Calculated properties

Within DFT (PBEsol), W on the Sn site in cassiterite (SnO$_{2}$) (charge state +2) is found to have an on-site force constant of W (softest direction) of 27.4 eV/Å², an on-site force constant of W (intermediate direction) of 31.4 eV/Å² and an on-site force constant of W (stiffest direction) of 42.4 eV/Å².
Within r2SCAN meta-GGA, wurtzite AlN with Ca on 4.17% of the cation sites and Ti on 4.17% of the cation sites (stress-free, one quasi-random Al44Ca2Ti2N48 cell, single domain) (remark: the same calculation in r2SCAN+rVV10 missed its lab check) is found to have a piezoelectric constant d33 of 6.4 pm/V, a piezoelectric constant d31 of -2.5 pm/V, a piezoelectric constant d15 of -2.6 pm/V and a piezoelectric constant d33,f of a clamped film (along c) of 4.69 pm/V.
The reaction SnH4(g) → SnH3* + H* (dissociative adsorption) at two bonded surface atoms (bare Ge and bare Ge) on otherwise hydrogen-covered germanium (110) surface (1.36 nm² surface cell) was studied in transition-state theory on RPBE//r2SCAN+rVV10 (remark: r2SCAN+rVV10 missed its lab check on barriers), where its log10 of the rate of crossing the barrier in s⁻¹ (from the gas at 1 Torr, per free site, 300 °C) equals -2.8, its log10 of the rate of crossing the barrier in s⁻¹ (from the gas at 1 Torr, per free site, 400 °C) equals -2.0 and its log10 of the rate of crossing the barrier in s⁻¹ (from the gas at 1 Torr, per free site, 500 °C) equals -1.4.
tetragonal (P42/nmc) HfO2 with Gd on 3.12% of the cation sites, Sc on 3.12% of the cation sites and compensating vacancies on 1.56% of the O sites (stress-free, one quasi-random Hf30GdScO63 cell) was studied in r2SCAN+rVV10 (remark: the tetragonal cell is distorted, and is tetragonal only on average), where its mean Born effective charge of Gd equals 4.01 e, its mean Born effective charge of Hf equals 5.21 e, its mean Born effective charge of Sc equals 3.84 e and its mean Born effective charge of O equals -2.61 e.
the gas-phase dissociation CF2BrCF2Br⁻ → CF2BrCFBr⁻ (as loosely held pieces) + F (parent molecule: 1,2-dibromotetrafluoroethane) was studied in ωB97M-V//ωB97X-D3(BJ) (remark: not checked against measurements), where its dissociation energy at 0 K equals 3.22 eV.
The nearest metal to an H on metal at an O vacancy holding one H (charge -1; with two electrons trapped on metals) in amorphous InGaZnO4 of low density (5.53 g/cm³) was studied in LAK ΔSCF on r2SCAN geometries (remark: not checked against measurements; a learned potential made the glass; some sites may ionize in a larger cell; most sites include a lasting rearrangement of the glass; most sites are probably less stable than at charge +1), where its scatter (1σ) of the core-level Zn 2p binding-energy shift (over 5 sites where that is Zn) equals 0.23 eV.
Within RPBE, LiNbO$_{3}$ (space group R3c, no. 161) (LiNbO$_{3}$-type phase, under pure shear stress on (01$\bar{1}$2) along [0$\bar{1}$11]) is found to have a true shear stress (at 11.4% shear strain) of 3.50 GPa.
Within transition-state theory with Eckart tunneling on PW6B95-D3(BJ)//ωB97X-D3(BJ), the gas-phase reaction Al(CH3)3 + Si(OH)3(Si(OH)3) → Al(Si(OH)3)(CH3)2 + Si(OH)3(CH3) (second reactant: a molecular model of an oxygen vacancy, which is an Si-Si bond; surface modeled: silica) (remark: not checked against measurements; the pair has a much lower bound form, so the molecule may stay on the site instead; another of the model's groups binds in the highest saddle, which may lie too low) is found to have a log10 of the rate constant in cm³ molecule⁻¹ s⁻¹ (100 °C, high-pressure limit) of -23.7, a log10 of the rate constant in cm³ molecule⁻¹ s⁻¹ (200 °C, high-pressure limit) of -22.1, a log10 of the rate constant in cm³ molecule⁻¹ s⁻¹ (300 °C, high-pressure limit) of -21.0 and a log10 of the rate constant in cm³ molecule⁻¹ s⁻¹ (400 °C, high-pressure limit) of -20.2.